In$_{2}$Ti$_{3}$, thin (10$\bar{1}$1)-oriented layer, ~8 Å thick ({411} of the parent cubic lattice) / MGGAC (remark: doubtful) / workfunction 4.25 eV
PtHf$_{4}$Se$_{6}$Te$_{4}$ in No. 156 / rVV10 / D(E) averaged from about 0.4 eV below to about 0.4 eV above E$_{F}$ 0.240 states/eV per atom / G$_{H}$ 20.20 GPa / Hill-averaged Young's modulus 50.40 GPa / elastic tensor component C$_{11}$ 95.95 GPa / elastic tensor component C$_{12}$ 23.09 GPa / elastic tensor component C$_{13}$ 15.45 GPa
IrRuNbMg in No. 216, neutral antisite Mg on the Nb sublattice, 32-atom simulation cell, with respect to the elemental phases / GAM (remark: doubtful) / E$_{form}$ 1.16 eV
CaLa4N4 in I4/m / HSE06 (remark: doubtful: it includes the strain energy of another functional's geometry) / formation energy -1.16 eV atom⁻¹